Simulation summary

Y4ScAg5 intermetallic (#123), (110) surface plane, 9.9 Å thick film by r2SCAN => density of states within about 0.2 eV of the Fermi level 0.896 states/eV per atom
Si2Te3 (#162) by r²SCAN+rVV10 => density of states within about 0.2 eV of the Fermi level 0.351 states/eV per atom
UGeTe (#139) by HISS => density of states within about 0.2 eV of the Fermi level 0.190 states/eV per atom, spin polarisation near the Fermi level 17.71 %, largest spin moment on one atom 1.931 μB; vs measured: ordered moment 1.5 μB (UGeTe type, for U)
Ir4Al, (100) film, about 9 Å thick ({310} on the underlying cubic axes) by vdW-DF => density of states within about 0.2 eV of the Fermi level 0.885 states/eV per atom
zirconium tungsten vanadium carbide Zr2WVC4 (#160), (11-20) surface plane, 6.3 Å thick film by N12 => density of states within about 0.2 eV of the Fermi level 0.477 states/eV per atom
Pd2NiAu intermetallic (#166), (11-20) surface plane, 5.5 Å thick film by AM05 => density of states within about 0.2 eV of the Fermi level 1.581 states/eV per atom, spin polarisation near the Fermi level -74.27 %, largest spin moment on one atom 1.000 μB
Ti5ZnGa2 (I4/mmm), (100) surface, 6.0 Å film by r2SCAN => density of states within about 0.2 eV of the Fermi level 1.359 states/eV per atom
La6CSb2 (Fm-3m), (111) surface, 17.3 Å film by HSE06 => density of states within about 0.2 eV of the Fermi level 0.946 states/eV per atom
SrPt2Zn4 intermetallic (#136), (100) surface plane, 11.5 Å thick film by r2SCAN => density of states within about 0.2 eV of the Fermi level 0.316 states/eV per atom
Sr4SnP (P4/mmm), (101) surface, 17.4 Å film by WC => density of states within about 0.2 eV of the Fermi level 0.516 states/eV per atom
Mn2NiAl3 intermetallic (#123) by r2SCAN => density of states within about 0.2 eV of the Fermi level 0.434 states/eV per atom, spin polarisation near the Fermi level -13.32 %, largest spin moment on one atom 2.907 μB
LuNiAl2 intermetallic (#63), (001) surface plane, 13.5 Å thick film by r2SCAN => density of states within about 0.2 eV of the Fermi level 0.487 states/eV per atom
TiGa intermetallic (#141), (001) surface plane, 19.2 Å thick film by PBEsol => density of states within about 0.2 eV of the Fermi level 0.690 states/eV per atom
CuAuSn (F-43m), (110) surface, 6.4 Å film by HSE06 (remark: doubtful) => density of states within about 0.2 eV of the Fermi level 0.300 states/eV per atom
Cs2TaBr6 (Fm-3m) by r2SCAN => density of states within about 0.2 eV of the Fermi level 1.163 states/eV per atom
IrRhIn2 intermetallic (#225), (110) surface plane, 9.1 Å thick film by HISS+SOC (remark: doubtful) => density of states within about 0.2 eV of the Fermi level 0.312 states/eV per atom
NbMnFeAl (F-43m), (110) surface, 10.4 Å film by r2SCAN => density of states within about 0.2 eV of the Fermi level 0.707 states/eV per atom, spin polarisation near the Fermi level -6.51 %, largest spin moment on one atom 3.300 μB
gold chromium telluride AuCrTe2 (#166), (11-20) surface plane, 9.9 Å thick film by PBEsol => density of states within about 0.2 eV of the Fermi level 0.251 states/eV per atom, spin polarisation near the Fermi level 72.44 %, largest spin moment on one atom 3.328 μB
yttrium hafnium phosphide Y2HfP3 (#139) by rev-vdW-DF2 => density of states within about 0.2 eV of the Fermi level 0.250 states/eV per atom
VSn2 intermetallic (#140), (101) surface plane, 10.3 Å thick film by HSE06 => density of states within about 0.2 eV of the Fermi level 0.426 states/eV per atom
RuNi (P3m1), (11-20) surface, 5.3 Å film by HISS => density of states within about 0.2 eV of the Fermi level 0.297 states/eV per atom, spin polarisation near the Fermi level -0.21 %, largest spin moment on one atom 2.200 μB
YNiZn3 intermetallic (#11), (100) surface plane, 12.1 Å thick film by vdW-DF => density of states within about 0.2 eV of the Fermi level 0.624 states/eV per atom
Bi2Pd intermetallic (#225), (110) surface plane, 7.2 Å thick film by LDA => density of states within about 0.2 eV of the Fermi level 0.450 states/eV per atom
K2NaZnF6 (Fm-3m), (110) surface, 11.7 Å film by BEEF-vdW => density of states within about 0.2 eV of the Fermi level 0.812 states/eV per atom
tungsten titanium vanadium carbide WTi2VC4 (#160), (11-20) surface plane, 4.5 Å thick film by r²SCAN+SOC => density of states within about 0.2 eV of the Fermi level 0.513 states/eV per atom
lithium ruthenium oxide LiRuO3 (#62), (001) surface plane, 5.0 Å thick film by r2SCAN => density of states within about 0.2 eV of the Fermi level 0.622 states/eV per atom
Ta2W3Mo4 (P-3m1), (11-20) surface, 6.7 Å film by r²SCAN+SOC => density of states within about 0.2 eV of the Fermi level 0.879 states/eV per atom
iron niobium sulfide FeNb2S6 (#12), two-dimensional crystal, thickness 1 layer by PBEsol => density of states within about 0.2 eV of the Fermi level 0.294 states/eV per atom, spin polarisation near the Fermi level -48.47 %, largest spin moment on one atom 2.392 μB
HfNi2Cu intermetallic (#139), (100) surface plane, 7.5 Å thick film by AM05 => density of states within about 0.2 eV of the Fermi level 0.865 states/eV per atom
palladium tin antimonide Pd2Sn4Sb (#166) by r2SCAN => density of states within about 0.2 eV of the Fermi level 0.485 states/eV per atom
Hf2NiCu3Al2 intermetallic (#156), (11-20) surface plane, 6.2 Å thick film by vdW-DF => density of states within about 0.2 eV of the Fermi level 0.707 states/eV per atom
Zr3VIn2C2 (P3m1), (11-20) surface, 8.1 Å film by LDA => density of states within about 0.2 eV of the Fermi level 0.717 states/eV per atom